Crystal & Space group & System & Theory & Work function [eV] \\
\hline
hafnium titanium nitride (HfTi$_{5}$N$_{5}$) & C2/m & (010) face & r²SCAN & 2.69 \\